First-principles data

- rhombohedral Sc4RhNi2Zn (space group R-3m, no. 166): SevenNet-0 (machine-learned potential) wavenumber of the lowest-lying optical phonon at the Brillouin zone centre (negative if imaginary) 55.24 cm⁻¹
- rhombohedral COS (carbonyl sulphide) (space group R3m, no. 160), pressure: 4.5 GPa: r²SCAN+D3(BJ) wavenumber of the lowest-lying optical phonon at the Brillouin zone centre (negative if imaginary) 173.7 cm⁻¹
- monoclinic C12H4Br4O2 (space group P21/c, no. 14): HSE06+D3(BJ) wavenumber of the lowest-lying optical phonon at the Brillouin zone centre (negative if imaginary) 32.12 cm⁻¹
- orthorhombic Dy2FeRu3Si4 (space group C222, no. 21): MACE-MPA-0 (machine-learned potential) wavenumber of the lowest-lying optical phonon at the Brillouin zone centre (negative if imaginary) 86.00 cm⁻¹
- rhombohedral In4BN2As3 (space group R3m, no. 160): PET-OMAD-S (machine-learned potential) wavenumber of the lowest-lying optical phonon at the Brillouin zone centre (negative if imaginary) 24.71 cm⁻¹
- monoclinic KNaUCl6 (space group Cm, no. 8): MACE-MPA-0 (machine-learned potential) wavenumber of the lowest-lying optical phonon at the Brillouin zone centre (negative if imaginary) 25.65 cm⁻¹
- tetragonal V8Ag (space group I4/mmm, no. 139): PET-MAD-S 1.6 (machine-learned potential) wavenumber of the lowest-lying optical phonon at the Brillouin zone centre (negative if imaginary) 113.8 cm⁻¹
- orthorhombic Fe4Ni3Mn (space group Pmmm, no. 47): PET-OMat-S (machine-learned potential) wavenumber of the lowest-lying optical phonon at the Brillouin zone centre (negative if imaginary) 151.8 cm⁻¹
- cubic Nb6MnTl (space group Pm-3, no. 200): DFT-HSE06 wavenumber of the lowest-lying optical phonon at the Brillouin zone centre (negative if imaginary) 86.59 cm⁻¹
- rhombohedral Ga5N4P (space group R3m, no. 160): PET-MAD-S 1.6 (machine-learned potential) wavenumber of the lowest-lying optical phonon at the Brillouin zone centre (negative if imaginary) 68.87 cm⁻¹
- orthorhombic Ni6Cu5Al (space group Immm, no. 71): EAM (force field) wavenumber of the lowest-lying optical phonon at the Brillouin zone centre (negative if imaginary) 108.5 cm⁻¹
- In4Al3Sb2As5 (space group R3m): PET-MAD-S 1.6 (machine-learned potential) wavenumber of the lowest-lying optical phonon at the Brillouin zone centre (negative if imaginary) 25.75 cm⁻¹
- La2Si2O7 (space group C2/m): MACE-MPA-0 (machine-learned potential) wavenumber of the lowest-lying optical phonon at the Brillouin zone centre (negative if imaginary) 51.45 cm⁻¹
- monoclinic Ag2AuGa4 (space group C2/m, no. 12): DFT-PBEsol wavenumber of the lowest-lying optical phonon at the Brillouin zone centre (negative if imaginary) 44.56 cm⁻¹
- rhombohedral Nb2V3Mo (space group R-3m, no. 166): DFT-HSE06 wavenumber of the lowest-lying optical phonon at the Brillouin zone centre (negative if imaginary) 181.0 cm⁻¹
- trigonal PbSrSc4O8 (space group P-31m, no. 162): DFT-PBEsol wavenumber of the lowest-lying optical phonon at the Brillouin zone centre (negative if imaginary) -109.8 cm⁻¹